| crystal | system | functional | remark | zero-point correction to the activation barrier (from the adsorbed state) [eV] | zero-point correction to the transition-state energy (relative to the separated reactants) [eV] |
|---|---|---|---|---|---|
| OH-terminated α-cristobalite SiO2(101) with 4.9 OH nm⁻² as single silanols | reaction O-Sn(iPr)(NMe2)2* + NH3 → O-Sn(iPr)(NH2)(NMe2)* + HNMe2 (co-reactant's ligand exchange; following O-H* + Sn(iPr)(NMe2)3 → O-Sn(iPr)(NMe2)2* + HNMe2; the grafted Sn is bonded to one O of the surface), 1.63 nm² cell | r2SCAN+rVV10 | the saddle covers only part of the step | -0.04 | 0.06 |